| Formula | Symmetry | Case | Method | Remark | Result |
|---|---|---|---|---|---|
| Ba3CdO4 | Cmmm | - | DFT (LDA) | - | Debye temperature (elastic) 259.1 K |
| NaAg3VTe4 | P-43m | - | PBEsol+SOC | - | net magnetic moment μ 0.1 μ_B/atom |
| Ru5Ni4 | I4/mmm, tetragonal | - | SevenNet-l3i5 (machine-learned potential) | without LO-TO splitting | top zone-centre optical mode 273 cm⁻¹ |
| Pb3ZrTi2O9 | P4/mmm, tetragonal | - | DFT (r2SCAN) | - | effective mass of electrons 0.79 m_e |
| cubic K2TeCl6 | - | same cell size and shape as Rb2TeCl6 | HSE06@PBE | - | theoretical minimum direct energy gap 3.557 eV |
| MgAl2Se4 | I-4, tetragonal | - | DFT (r2SCAN) | - | volume 26 Å³/atom |
| HfIrFeB2 | I-4m2, tetragonal | - | DFT (r2SCAN) | - | density 13.23 g/cc; average nearest-neighbor distance ⟨dNN⟩ 2.182 Å; a 3.605 Å; unit cell dimension c 8.653 Å; mean bond length between the Hf site and its 16 nearest neighbours 2.770 Å |
| Cs3NbO4 | Imm2, orthorhombic | - | DFT (r2SCAN) | - | effective mass of electrons 0.55 m_e |
| Nb2Re2S7Te | Pm, monoclinic | uniaxial strain ε = +1% along [010] | r²SCAN+rVV10 | - | effective mass of electrons 1.77 m_e |
| UCuSb | P63/mmc, hexagonal | - | MACE-MPA-0 (machine-learned potential) | - | heat of formation -0.1 eV per atom |
| TiCu2Al5 | I4/mmm, tetragonal | - | HSE12 | - | volume 14 Å³/atom |
| TaRuCoGa | F-43m | - | DFT (r2SCAN) | - | theoretical band gap 0.0 eV |